Simulation summary

Nb2AlB2 in No. 65
functional: DFT (r2SCAN)
enthalpy of formation: -0.59 eV atom⁻¹

NbSb in P-6m2
functional: r2SCAN+rVV10
enthalpy of formation: -0.25 eV atom⁻¹

TaVO5 in No. 63
functional: r2SCAN+rVV10
enthalpy of formation: -2.70 eV atom⁻¹

HfBe2H2 in No. 191
functional: rev-vdW-DF2
enthalpy of formation: -0.25 eV atom⁻¹